Computed values

compound	space group	functional	remark	result
RaAl$_2$O(BO$_3$)$_2$	R32	HSE06 hybrid DFT	-	calculated direct band gap 6.06 eV; bandgap calculated with spin–orbit coupling (SOC) 6.06 eV; calculated min. direct gap (incl. SOC) 6.06 eV
C$_{11}$H$_{12}$AgBrN$_2$	P$\bar{1}$	HSE06 hybrid DFT	-	calculated direct band gap 4.05 eV; bandgap calculated with spin–orbit coupling (SOC) 3.85 eV
ErPtSb	F$\bar{4}$3m	r2SCAN meta-GGA	4f levels left out	calculated direct band gap 0.34 eV; bandgap calculated with spin–orbit coupling (SOC) 0.11 eV; calculated min. direct gap (incl. SOC) 0.11 eV
Na3Pr2SmSe6	C2/m	HSE06 hybrid DFT	4f levels left out	calculated direct band gap 2.90 eV
Ca3CrN4	Pmn21	HSE06 hybrid DFT	-	calculated direct band gap 2.93 eV; bandgap calculated with spin–orbit coupling (SOC) 2.82 eV
Co$_5$MnS$_8$	F$\bar{4}$3m	HSE06 hybrid DFT	-	calculated direct band gap 2.02 eV
KMgInCl$_4$	P2$_1$/m	HSE06 hybrid DFT	-	calculated direct band gap 4.86 eV; bandgap calculated with spin–orbit coupling (SOC) 4.62 eV
LiAu$_2$Br$_5$	P1	HSE06 hybrid DFT	-	calculated direct band gap 1.23 eV; bandgap calculated with spin–orbit coupling (SOC) 1.21 eV; calculated min. direct gap (incl. SOC) 1.22 eV
Li$_2$SrPuCl$_8$	P2/m	HSE06 hybrid DFT	-	calculated direct band gap 2.49 eV
Ba$_4$CaTe$_5$	R$\bar{3}$m	HSE06 hybrid DFT	-	calculated direct band gap 2.75 eV; bandgap calculated with spin–orbit coupling (SOC) 1.93 eV; calculated min. direct gap (incl. SOC) 2.48 eV
Rb$_2$Cu$_2$ZrTe$_4$	C222	HSE06 hybrid DFT	-	calculated direct band gap 2.08 eV; bandgap calculated with spin–orbit coupling (SOC) 1.81 eV; calculated min. direct gap (incl. SOC) 2.05 eV
Rb2Ce2VSe6	C2/m	HSE06 hybrid DFT	-	calculated direct band gap 0.25 eV